First-principles data

1. amorphous InGaZnO4, O atom (bonded to 1 In, 1 Ga and 1 Zn; 2.84 Å from the defect) at an O vacancy (charge 0; the missing O was bonded to 3 In and 1 Zn; nearest metals In at 1.7 Å, Zn at 1.7 Å, In at 2.3 Å, In at 2.6 Å and Ga at 3.6 Å): DFT (r2SCAN) (remark: such values missed their lab check; a learned potential made the glass) ¹⁷O NMR quadrupolar coupling parameter C_Q 5.15 MHz, asymmetry parameter η of the electric field gradient tensor 0.43
2. a-In–Ga–Zn–O with cation ratio In:Ga:Zn = 2:1:2, O atom (bonded to 1 In, 1 Ga and 1 Zn at 1.93 to 2.08 Å), undefected host, quenched structure no. 3: HSE06 on r2SCAN geometries (remark: such values missed their lab check; a learned potential made the glass) ¹⁷O NMR quadrupolar coupling parameter C_Q 3.69 MHz
3. In-Zn-O in the amorphous phase (In:Zn at. ratio 1:2), O atom (of a hydroxyl; neighbours Zn at 2.05 Å (which has 4 O), Zn at 2.23 Å (4 O), In at 2.29 Å (6 O), Zn at 2.44 Å (5 O); H at 0.972 Å; 0.97 Å from the defect) at interstitial H (charge +1; as a hydroxyl; nearest metals Zn at 2.4 Å, Zn at 2.6 Å, Zn at 2.6 Å, In at 2.7 Å and Zn at 2.8 Å): DFT (r2SCAN) (remark: such values missed their lab check; a learned potential made the glass) ¹⁷O NMR quadrupolar coupling parameter C_Q -6.10 MHz, asymmetry parameter η of the electric field gradient tensor 0.27
4. a-In–Ga–Zn–O with cation ratio In:Ga:Zn = 1:2:1, O atom (neighbours Ga at 1.84 Å (which has 4 O), Ga at 1.89 Å (4 O), In at 2.17 Å (5 O); 2.66 Å from the defect) at an O vacancy (charge 0; the missing O was bonded to 3 Ga; nearest metals Ga at 1.6 Å, Ga at 1.6 Å, Ga at 2.4 Å, Ga at 3.2 Å and Zn at 3.4 Å): LAK on r2SCAN geometries (remark: such values missed their lab check; a learned potential made the glass) ¹⁷O NMR quadrupolar coupling parameter C_Q 5.83 MHz, asymmetry parameter η of the electric field gradient tensor 0.42
5. a-In–Ga–Zn–O with cation ratio In:Ga:Zn = 5:1:3, O atom (bonded to 2 In and 1 Zn at 1.91 to 2.13 Å), undefected host, quenched structure no. 3: HSE06 on r2SCAN geometries (remark: such values missed their lab check; a learned potential made the glass) ¹⁷O NMR quadrupolar coupling parameter C_Q 3.59 MHz
6. a-In–Ga–Zn–O with cation ratio In:Ga:Zn = 4:1:1, O atom (bonded to 3 In and 1 Ga; 2.45 Å from the defect) at interstitial H (charge +1; as a hydroxyl; nearest metals In at 2.6 Å, Zn at 2.6 Å, In at 2.7 Å, In at 2.8 Å and Ga at 3.2 Å): LAK on r2SCAN geometries (remark: such values missed their lab check; a learned potential made the glass) ¹⁷O NMR quadrupolar coupling parameter C_Q 2.13 MHz
7. a-In–Ga–Zn–O with cation ratio In:Ga:Zn = 2:2:1, O atom (bonded to 1 Ga and 2 Zn at 1.83 to 1.91 Å), undefected host, quenched structure no. 6: LAK on r2SCAN geometries (remark: such values missed their lab check; a learned potential made the glass) ¹⁷O NMR quadrupolar coupling parameter C_Q 4.62 MHz
8. amorphous In2O3 (a-In2O3), O atom (bonded to 3 In; 2.34 Å from the defect) at interstitial H (charge +1; as a hydroxyl; nearest metals In at 2.5 Å, In at 2.5 Å, In at 2.6 Å, In at 2.7 Å and In at 2.8 Å): LAK on r2SCAN geometries (remark: such values missed their lab check; a learned potential made the glass) ¹⁷O NMR quadrupolar coupling parameter C_Q 4.49 MHz
9. In-Zn-O in the amorphous phase (In:Zn at. ratio 1:3), O atom (bonded to 2 In and 2 Zn at 1.98 to 2.20 Å), undefected host, quenched structure no. 1: LAK on r2SCAN geometries (remark: such values missed their lab check; a learned potential made the glass) ¹⁷O NMR quadrupolar coupling parameter C_Q 2.18 MHz
10. amorphous In-Ga-Zn oxide (In:Ga:Zn = 5:1:6), O atom (bonded to 2 In and 1 Zn; 3.16 Å from the defect) at an O vacancy (charge +2; the missing O was bonded to 1 In, 1 Ga and 2 Zn; nearest metals Zn at 2.0 Å, Ga at 2.1 Å, In at 2.3 Å, Zn at 2.8 Å and Zn at 3.0 Å): LAK on r2SCAN geometries (remark: such values missed their lab check; a learned potential made the glass) ¹⁷O NMR quadrupolar coupling parameter C_Q 4.86 MHz
11. amorphous In-Zn oxide (In:Zn = 1:5), O atom (bonded to 2 In and 2 Zn at 1.98 to 2.24 Å), defect-free, quenched sample 1: DFT (r2SCAN) (remark: such values missed their lab check; a learned potential made the glass) ¹⁷O NMR quadrupolar coupling parameter C_Q -3.32 MHz, asymmetry parameter η of the electric field gradient tensor 0.30
12. a-In–Ga–Zn–O with cation ratio In:Ga:Zn = 2:1:1, O atom (bonded to 2 In and 1 Ga; 3.38 Å from the defect) at interstitial H (charge +1; as a hydroxyl; nearest metals In at 2.6 Å, In at 2.8 Å, In at 2.8 Å, In at 3.0 Å and Ga at 3.1 Å): DFT (r2SCAN) (remark: such values missed their lab check; a learned potential made the glass) ¹⁷O NMR quadrupolar coupling parameter C_Q 5.74 MHz, asymmetry parameter η of the electric field gradient tensor 0.50
13. amorphous In-Ga-Zn oxide (In:Ga:Zn = 1:3:2), O atom (bonded to 2 Ga and 2 Zn at 1.89 to 2.19 Å), defect-free, quenched sample 2: r2SCAN with semicore states (remark: such values missed their lab check; a learned potential made the glass; the sign means little, as η is near 1) ¹⁷O NMR quadrupolar coupling parameter C_Q 2.95 MHz
14. amorphous Ga2O3, O atom (bonded to 3 Ga; 3.82 Å from the defect) at an O vacancy (charge +2; the missing O was bonded to 3 Ga; nearest metals Ga at 2.2 Å, Ga at 2.4 Å, Ga at 2.7 Å, Ga at 3.4 Å and Ga at 3.5 Å): HSE06 on r2SCAN geometries (remark: such values missed their lab check; a learned potential made the glass) ¹⁷O NMR quadrupolar coupling parameter C_Q 5.55 MHz
15. In-Ga-O in the amorphous phase (In:Ga at. ratio 3:1), O atom (bonded to 2 In and 2 Ga; to 2 In and 1 Ga without the defect; 2.51 Å from the defect) at an O vacancy holding two H (charge 0; as two H on metals; the missing O was bonded to 1 In and 2 Ga; nearest metals Ga at 1.9 Å, Ga at 2.0 Å, In at 2.3 Å, In at 3.2 Å and Ga at 3.2 Å): DFT (r2SCAN) (remark: such values missed their lab check; a learned potential made the glass) ¹⁷O NMR quadrupolar coupling parameter C_Q 2.86 MHz, asymmetry parameter η of the electric field gradient tensor 0.60
16. Ga-Zn-O in the amorphous phase (Ga:Zn at. ratio 5:1), O atom (bonded to 2 Ga and 1 Zn at 1.84 to 1.98 Å), undefected host, quenched structure no. 1: DFT (r2SCAN) (remark: such values missed their lab check; a learned potential made the glass) ¹⁷O NMR quadrupolar coupling parameter C_Q 6.09 MHz, asymmetry parameter η of the electric field gradient tensor 0.46